formula; system; functional; remark; result
amorphous Al₂O₃ with a surface OH density of 7.2 nm⁻²; C atom (bonded to 3 H and O) of intact adsorbed SiMe3(OMe), adsorption density 0.90 nm⁻²; r2SCAN ΔSCF on r2SCAN+rVV10 geometries; "its lab check passed, but had no case like this; one small patch, and a learned potential made the glass; the surface is metastable, as it has a lower form"; carbon 1s ionisation energy referred to the adsorbate-free surface's vacuum level after calibration against a single measured line 292.17 eV
gaseous (allyl)(cyclopentadienyl)palladium (PdCp(allyl)); "C atom (bonded to H, 2 C and Pd; C-C 1.40 to 1.44 Å, C-Pd 2.41 Å; one of 5 alike), isolated-molecule calculation"; HSE06 ΔSCF on r2SCAN+rVV10 geometries; its lab check passed, but lacked some of these elements; "C 1s binding energy (referenced to the vacuum level, calibrated to one measured line) 289.71 eV; shift in C 1s core ionisation energy relative to carbon attached to 4 H in CH₄ gas -1.13 eV"